Simulation summary

crystal	space group	system	method	remark	result
cubic Ba-Zn-La compound BaZn₄La	F4̄3m, no. 216	-	LAK	-	calculated Eg 0.0 eV
tetragonal gallium aluminum phosphide (Ga₂AlP₃)	I4̄m2, no. 119	-	PBEsol+D3(BJ)	-	calculated direct gap Eg,dir 1.673 eV
tetragonal indium gallium aluminum phosphide (InGa₂AlP₄)	P4̄2m, no. 111	+0.5% (001) biaxial strain	MS2	-	total energy per atom referenced to zero strain 0.394 meV per atom; average in-plane stress (σxx + σyy)/2 (tensile > 0) 0.635 GPa
trigonal In₂Al₂PSb₃	P3m1, no. 156	-	PET-MAD-S 1.6 (machine-learned potential)	without LO-TO splitting	top zone-centre optical mode 404 cm-1
rhombohedral Cr-Mo-Ru compound CrMo₃Ru₂	R3̄m, no. 166	-	r2SCAN meta-GGA	-	volume per atom 15 Å3/atom
tetragonal GdTeSe₂O	P4/nmm, no. 129	+3.6% [100]/[001] shear strain	PBEsol+U	-	net magnetization 1.4 Bohr magnetons per atom
tetragonal Hf-Nb-Al compound HfNb₂Al	P4/mmm, no. 123	constrained to the TaNb₂Al lattice	DFT (PBEsol)	-	density of states within about 0.2 eV of the Fermi energy 0.884 states/eV per atom; mean magnitude of the group velocity on the Fermi surface 3.267 10⁵ m/s; isotropically averaged Drude plasma energy 4.490 eV; ħω_p,ab 4.491 eV; free-carrier plasma energy in the c direction 4.490 eV; (ρλ)_avg over directions 9.854 10⁻¹⁶ Ω m²
tetragonal Pt-Au-In compound PtAu₂In	I4̄m2, no. 119	-	r²SCAN+SOC	-	calculated Eg 0.0 eV
rhombohedral Al₇P₂As₄Sb	R3m, no. 160	-	r²SCAN+D3(BJ)	-	volume per atom 23 Å3/atom
tetragonal Pd-Au-Ag-In compound PdAuAgIn	I4̄m2, no. 119	-	HSE06 hybrid DFT	without LO-TO splitting	top zone-centre optical mode 159 cm-1
tetragonal La₄Co₂Zn₂BC	I4/mmm, no. 139	-	DFT (PBEsol)	-	formation energy -0.2 eV per atom
trigonal C₄VMo₇	P3m1, no. 156	-	OFR2	-	density of states within about 0.4 eV of the Fermi energy 0.485 states/eV per atom; excess enthalpy over a mechanical mixture of P3̄m1 CV₂ and P3̄m1 CMo₂ -15.24 meV per atom
Sc3AlO	Cmmm	-	DFT (PBEsol)	-	incompressibility 103 GPa
monoclinic In₃AsS₂Se₄	Cm, no. 8	-	r²SCAN+D3(BJ)	-	mass density 5.508 g cm⁻³; average distance from each atom to its closest neighbor 2.585 angstrom; unit-cell parameter a 18.79 angstrom; lattice constant b 3.867 angstrom; lattice parameter c 6.675 angstrom; β angle of the conventional unit cell 96.28 degrees
rhombohedral Sn₃S₃Se₂Te	R3, no. 146	-	rVV10	doubtful: the gap is so narrow that the bands may be inverted	conduction-band effective mass 0.27 m₀
rhombohedral La₂SeF₂Cl₂	R3̄m, no. 166	under uniaxial strain of -1.2% in the [11̄00] direction	rVV10	-	calculated direct gap Eg,dir 2.443 eV
monoclinic NaLiLaScTe₄	P2/m, no. 10	-	LDA+SOC	-	directional harmonic mean hole mass ⟨1/mh*⟩⁻¹ 0.331 m₀
Ba3ZnO4	R-3c	-	DFT (PBEsol)	-	conduction-band effective mass 0.97 m₀
Sn2Si3	Cm	on the lattice of Ge2Si3	r2SCAN meta-GGA	-	lowest zone-centre optic mode frequency (negative when imaginary) -33.45 cm-1
VGa	Cmcm	-	GAM	-	density of states within about 0.2 eV of the Fermi energy 0.637 states/eV per atom; mean magnitude of the group velocity on the Fermi surface 2.604 10⁵ m/s
W4Se5Te3	P3m1	-	rVV10	-	lowest zone-centre optic mode frequency (negative when imaginary) 13.82 cm-1
In2Ga4PAs5	P3m1	-	WC	-	volume per atom 24 Å3/atom
tetragonal Ba-Mg-Ag-Au compound BaMg₂AgAu	I4mm, no. 107	-	SOGGA	-	calculated Eg 0.0 eV
AgAl3P2Te2	P-4m2	-	DFT (PBEsol)	-	formation energy -0.4 eV per atom